Computed values

Calculations on a neutral C atom on As's site in clean GaAs(001)-c(4×4)β, strained by −3.0% in its plane (A = 1.20 nm² per surface cell) with RPBE//r2SCAN+rVV10 (remark: r2SCAN+rVV10 missed its lab check) yield a segregation energy from the eighth atomic layer to the top atomic layer (negative if favourable) of 0.89 eV, a segregation energy from the eighth atomic layer to the second atomic layer (a fourfold site next to two anions) (negative if favourable) of 0.26 eV, a segregation energy from the eighth atomic layer to the second atomic layer (a threefold site next to one anion) (negative if favourable) of 0.58 eV, a segregation energy from the eighth atomic layer to the fourth atomic layer (negative if favourable) of -0.37 eV and a segregation energy from the eighth atomic layer to the sixth atomic layer (negative if favourable) of -0.01 eV.